| Compound | Space group | System | Theory | Remark | Result |
|---|---|---|---|---|---|
| Ta₄V₃C₇ | R3̄m, No. 166 | manganese on the vanadium site (site 2 of 2), doped with 11.1% manganese | r2SCAN meta-GGA | - | density of electronic states g(E) within roughly 0.4 eV on either side of the Fermi level 0.439 states/eV per atom; electron spin polarization in an energy window around EF 7.48 %; total spin moment per cell 4.029 Bohr magnetons; largest atomic spin magnetic moment 2.913 Bohr magnetons |
| TlFeBr₄(001) surface | Pnna, No. 52 | 15.2 Å thick layer | DFT (PBEsol) | not the ground state | electron affinity (EA) 5.70 eV |
| NbPt₂ | Immm, No. 71 | chromium on the niobium site, 1 of 9 replaced | r2SCAN+rVV10 | - | density of electronic states g(E) within roughly 0.4 eV on either side of the Fermi level 0.542 states/eV per atom; electron spin polarization in an energy window around EF 1.35 %; largest atomic spin magnetic moment 3.037 Bohr magnetons |
| Fe4Pd5 | I4/mmm | (110) surface, 11.3 Å film | GAM | - | total magnetic moment per atom 1.57 μB per atom |
| Y₅Ru₄Ni | P4/mmm, No. 123 | - | vdW-DF3-opt2 | - | theoretical band gap 0.00 eV |
| Ge5Si2 | Imma | neutral Ge vacancy (site 1 of 3), 28-atom cell | r2SCAN meta-GGA | doubtful: a label or description may not fit the structure that was computed | mean outward relaxation of the nearest neighbours around the defect -0.562 Å; max. displacement of host atoms 2.162 Å |
| BaAg₃Te₃ | R3̄, No. 148 | - | vdW-DF3-opt2 | - | density of electronic states g(E) within roughly 0.4 eV on either side of the Fermi level 0.599 states/eV per atom |
| LaAuAl₃Ga₃ | P4mm, No. 99 | - | DFT (PBEsol) | - | density of electronic states g(E) within roughly 0.4 eV on either side of the Fermi level 0.266 states/eV per atom; energy relative to the composition-weighted average of LaAuGa₆ and LaAuAl₆ in their P4/mmm forms -18.13 meV/atom |
| ordered Mg₀.₁₂₅Cd₀.₅Zn₀.₃₇₅O | P3m1, No. 156 | neutral zinc vacancy (site 1 of 3), 48-atom simulation cell | HISS | - | total spin moment per cell 2 Bohr magnetons; largest atomic spin magnetic moment 0.833 Bohr magnetons |
| Mg6Bi2N | Fm-3m | - | DFT (PBEsol) | - | density of electronic states g(E) within roughly 0.4 eV on either side of the Fermi level 0.342 states/eV per atom |
| ScHfPd₆ | P4/mmm, No. 123 | cobalt on the palladium site (next to 8 Pd and 4 Sc), 1 of 24 replaced | r2SCAN meta-GGA | - | unit cell dimension a 3.977 Å; c 7.904 Å; mean distance between the dopant and its 12 nearest neighbours 2.795 Å; relative variation of the volume per atom -0.577 % |
| ordered In₀.₄Ga₀.₆P₀.₈Sb₀.₂ | P1, No. 1 | neutral indium vacancy (site 1 of 2), 30-site supercell, all Δμ = 0 relative to the elemental phases | MACE-MPA-0+D3(BJ) (machine-learned potential) | - | defect formation energy 2.73 eV |
| ZrNiCuAl | F4̄3m, No. 216 | gold on the copper site, 1 of 8 replaced | DFT (PBEsol) | - | unit cell dimension a 6.140 Å; mean distance between the dopant and its 8 nearest neighbours 2.725 Å; relative variation of the volume per atom 1.505 % |
| TaPd₂Cu(100) surface | I4/mmm, No. 139 | 7.7 Å thick layer | HSE06 hybrid DFT | doubtful: it includes the strain energy of another functional's geometry | surface energy γ 2.20 J m⁻² |
| IrSF | - | Pb substituting for Ir in a sheet, 1 in 12 | HSE12s | doubtful | electron affinity (EA) 5.81 eV |
| Zr₁₀Ga₆C | P3̄1m, No. 162 | - | DFT (PBEsol) | - | formation enthalpy -0.65 eV/atom |
| Co₂NiAl(100) surface | I4̄m2, No. 119 | 9.1 Å thick layer | HSE06 hybrid DFT | - | theoretical band gap 0.00 eV |
| Mo2Al | P-3m1 | neutral Al vacancy, 27-atom cell, Al-rich | DFT (PBEsol) | - | defect formation energy 2.83 eV |
| CaV2Ga4 | I4/mmm | (101) surface, 4.0 Å film | rMS-RPBEl | - | work function Φ 4.43 eV |
| B₅PAs₂Sb₂ | Imm2, No. 44 | - | DFT (PBEsol) | - | Hill-averaged shear modulus GH 110.9 GPa; E_Hill 258.3 GPa; VRH Poisson's ratio 0.165; empirically predicted hardness HV 16.74 GPa; polycrystalline P-wave velocity 7.157 km s⁻¹ |
| AlB2-type magnesium diboride(101̄1) surface | P6/mmm, No. 191 | 8.5 Å thick layer | DFT (PBEsol) | - | surface energy γ 2.02 J m⁻² |
| ScPdIn2 | Cmcm | - | HSE06 hybrid DFT | - | theoretical band gap 0.00 eV |
| Sr6Sn2O | P21/c | neutral Sr vacancy (site 3 of 3), 36-atom cell, from the pure elements | HSE06 hybrid DFT | doubtful: it includes the strain energy of another functional's geometry | defect formation energy 0.74 eV |
| LaRh₂(101̄0) surface | P6₃/mmc, No. 194 | 9.3 Å thick layer | MACE-MPA-0 (machine-learned potential) | - | surface energy γ 1.25 J m⁻² |